Calculated properties

RuCl4 adsorbed on Ru(0001) precovered with 23.6 B per nm², 1.02 nm² cell
functional: r²SCAN+rVV10//rev-vdW-DF2
remark: the same calculation in rev-vdW-DF2 missed its lab check on clean surfaces; the surface itself rearranges; a bond is so stretched that an adsorbate may be little more than its pieces; an adsorbed state may be short-lived; it may split as it lands; the layer has a lower arrangement that the search missed; the search may have missed a lower arrangement of the layer; may be bound too weakly, as this method favours another spin
coverage-induced change in adsorption energy from the clean surface (positive if weaker): 1.97 eV

CH3* on Rh(211) with C5H5 preadsorbed at 1.7 nm⁻², supercell area of 1.78 nm²
functional: optB88-vdW//rev-vdW-DF2
remark: the same calculation in rev-vdW-DF2 missed its lab check on clean surfaces; the search may have missed a lower arrangement of the layer; the clean surface's cell may differ in width
coverage-induced change in adsorption energy from the clean surface (positive if weaker): 0.04 eV

adsorbed H atom on C6H6-precovered Mo(321), C6H6 precoverage 1.8 × 10¹⁴ cm⁻², supercell area of 1.67 nm²
functional: optB88-vdW//rev-vdW-DF2
remark: the same calculation in rev-vdW-DF2 missed its lab check on clean surfaces; the clean surface's cell may differ in width
coverage-induced change in adsorption energy from the clean surface (positive if weaker): 0.01 eV